- SiH2(NHtBu)2 adsorbed on amorphous Al2O3 with 7.2 F per nm², adsorbed as the whole molecule, 0.45 per square nanometre: r2SCAN+rVV10 (remark: one small patch, and a learned potential made the glass; the surface is metastable, as it has a lower form; a bond of the surface opens) shortest bond from adsorbate N to surface Al 2.01 Å, largest change in Si-N bond length on adsorption 0.127 Å, largest change in C-N bond length on adsorption 0.076 Å, largest change in Si-H bond length on adsorption -0.020 Å
- NH2CH2CH2NH2 on Al/Ni-terminated NiAl(110): rev-vdW-DF2 shortest bond from adsorbate N to surface Al 2.12 Å, N-C bond length within the adsorbate 1.48 Å, C-C bond length within the adsorbate 1.53 Å